Computed values

Cs$_2$LiMnS$_4$ (Fddd) / r2SCAN+rVV10 / calculated VBM–CBM gap 1.23 eV
calcium hafnium sulfide (Pnma) / HSE06 / calculated VBM–CBM gap 2.34 eV